When ScBi₂FeO₆ (space group R3, #146) is calculated with PBEsol0 (remark: not the ground state), the highest spin magnetic moment among all atomic sites is 3.975 Bohr magnetons. When NbV₃O₈ (space group Cm, #8) is calculated with DFT-r2SCAN, the highest spin magnetic moment among all atomic sites is 1.680 Bohr magnetons. When Ti₃VO₈ (space group Cmmm, #65) (+2.4% biaxial strain parallel to (001)) is calculated with TPSS, the highest spin magnetic moment among all atomic sites is 0.853 Bohr magnetons. When Li₄CrF₇ (space group F4̄3m, #216) is calculated with PBE+U, the highest spin magnetic moment among all atomic sites is 2.920 Bohr magnetons.